Simulation summary

Q: What does PBEsol on r2SCAN+rVV10 geometries give for a Wulff-shaped particle of brookite (Pbca) TiO2 (bare, from bulk and surface energies alone) (remark: the same calculation in r2SCAN+rVV10 missed its lab check; probably wrong, as the bulk phases come out in the wrong order)?
A: The equivalent sphere diameter above which it is more stable than the rutile (P42/mnm) phase (at that phase's density) is 3.0 nm.